Simulation summary

transition-state theory on r²SCAN+rVV10 predicts that the reaction Hf(MeCp)2Me(OMe) → C14H19HfO* + H* (by C-H scission; Hf(MeCp)2Me(OMe) = methoxo(methyl)bis(methylcyclopentadienyl)hafnium) at a full inhibitor layer of butylphosphonic acid (bound by BuPO3H2 → PC4H10O3* + ½ H2; 5.7 per nm²), less one molecule per cell, on Ru(0001) (clean surface) (surface cell area 1.57 nm², p = 10 Pa) (remark: not checked against measurements; a higher saddle may lie on the way; a product has no bond to the surface, and might desorb; an unconfirmed saddle; the reference layer relaxed to a lower form; with estimated vibrations) has a log10 of net reaction events per site per second at 150 °C, disregarding competing reactions of -32.3, a log10 of net reaction events per site per second at 250 °C, disregarding competing reactions of -27.0 and a log10 of net reaction events per site per second at 350 °C, disregarding competing reactions of -23.4.
spin-polarized r²SCAN+rVV10 on geometries relaxed without spin gives a wurtzite AlN (0001) film sandwiched between short-circuited LaO-terminated LaNiO₃(001) electrodes (single-domain ferroelectric 8 cation planes thick, misfit taken up by straining cubic perovskite LaNiO₃, abrupt interfaces) (remark: the same calculation in HSE06 missed its lab check; an electrode reconstructed; a band edge is near the Fermi level in r2SCAN+rVV10, so carriers may spill into the film) an electron Schottky barrier height with polarization pointing away from the interface of 4.61 eV, a conduction-band offset from the electrode Fermi level (P toward the interface) of 0.16 eV, a Schottky barrier for holes ΦBp (P away from the contact) of 0.16 eV and a p-type Schottky barrier with polarisation pointing towards the interface of 4.61 eV.
optB88-vdW//rev-vdW-DF2 gives the IrHCl₂ + H → IrCl₂ + H₂ reaction with all species adsorbed on Ir(111) (remark: this method puts whole depositions too far uphill; a bond is so stretched that an adsorbate may be little more than its pieces) a ΔrE for separately adsorbed species of 0.98 eV.
r2SCAN gives a Zn atom (bonded to 4 O; 2.68 Å from the defect) at interstitial H (charge +1; as a hydroxyl; nearest metals Zn at 2.3 Å, Zn at 2.4 Å, Zn at 2.5 Å, Zn at 2.7 Å and Zn at 2.7 Å) in amorphous oxide of Ga and Zn in the atomic ratio 1:5 (remark: such values missed their lab check; a learned potential made the glass; includes a lasting rearrangement of the glass) a ⁶⁷Zn C_Q of 30.0 MHz and a quadrupole asymmetry parameter η of 0.30.